DFT results

| Compound | Space group | Case | Functional | Remark | Result |
|---|---|---|---|---|---|
| SnSb2S2Te2 | R3m, no. 160 | biaxially strained by -1.2% in the (0001) plane | rev-vdW-DF2 | - | lattice constant a 4.111 Å; unit-cell edge length c 39.76 Å; ρ_calc 5.835 g/cc; average distance from each atom to its closest neighbor 2.859 Å; shortest S–neighbor distance in the first coordination shell 2.726 Å; distance from S to its farthest first-shell neighbor 3.144 Å |
| VWS2Te2 | P-6m2, no. 187 | - | PBE | doubtful: it includes the strain energy of another functional's geometry | ΔEf -0.48 eV atom⁻¹ |
| Mg3Zn5SSe7 | Pm | +3% biaxial strain in the (010) plane | PBE | - | V/N 25.3 Å3/atom |
| ordered Zr0.5Ti0.5Si | Pmc21, no. 26 | biaxially strained by +2.4% in the (001) plane | SCAN | - | D(E) averaged from about 0.2 eV below to about 0.2 eV above EF 0.271 states/eV per atom |
| GaSc3O6 | R3, no. 146 | at a pressure of 10 GPa | PBEsol | - | lattice constant a 5.196 Å; unit-cell edge length c 14.26 Å; ρ_calc 4.490 g/cc; average distance from each atom to its closest neighbor 1.958 Å; shortest O–neighbor distance in the first coordination shell 1.887 Å; distance from O to its farthest first-shell neighbor 2.247 Å |
| ordered AlAs0.5Sb0.5 | P3m1, no. 156 | biaxially strained by -3% in the (0001) plane | r²SCAN | - | lowest zone-centre optic mode frequency (negative when imaginary) 36.14 cm-1 |
| MoHfS2Te2 | P3m1, no. 156 | +1.6% equibiaxial strain in (0001), other strain components zero | rev-vdW-DF2 | - | D(E) averaged from about 0.2 eV below to about 0.2 eV above EF 0.375 states/eV per atom; strain energy 4.612 meV/atom; average in-plane stress (tensile positive) 2.075 GPa |
| CuLi2ClBr2 | P3m1, no. 156 | - | PBE | - | V/N 20.0 Å3/atom |